Calculated properties

Compound & Space group & Case & Functional & Result \\
\hline
tetragonal ordered Al₂P₀.₅Sb₀.₅Bi & I4̄2m & - & LAK & computed electronic band gap 1.03 eV \\
Sc₂Ge₂S₅ & - & 2D form & optB86b-vdW & computed widest band gap in the vicinity of the Fermi level 0.953 eV; computed E_LUMO − E_HOMO 0.953 eV \\
LiNbO3-type lithium metatantalate & - & (112̄0)-oriented surface, 5.1 Å film & MACE-MPA-0+D3(BJ) (machine-learned potential) & specific surface energy 1.32 J/m2 \\
tetragonal La₂CuSi & P4/mmm & (110)-oriented surface, 10.3 Å film & PBE & average nearest-neighbour interatomic distance 3.013 Å; distance between the top and bottom atomic planes of the slab 8.178 Å; minimum interatomic distance 2.948 Å \\